DFT results

compound & symmetry & system & method & remark & N$_p$↑ − N$_p$↓ in the atom's PAW sphere [electrons] \\
\hline
monoclinic ZrO$_2$ & P2$_1$/c & Sc-Y pair (ScZr–YZr), charge -1, spin 1/2, about C1 symmetry, nucleus: O with 1 Sc at 2.15 Å, 1 Zr at 2.18 Å and 1 Y at 2.36 Å, with the most spin & HSE06 & this charge is never the stable one & 0.674 \\
ferroelectric orthorhombic HfO$_2$ & - & Mg-N pair (MgHf–NO), charge +2, spin 1/2, on the O site with 3 Hf at a mean 2.10 Å, about C1 symmetry, nucleus: N with 2 O at 1.34 to 1.36 Å, 1 Mg at 2.29 Å and 1 Hf at 2.31 Å, part of the defect and with the most spin & HSE06 & the electron may be partly the host's own & 0.432 \\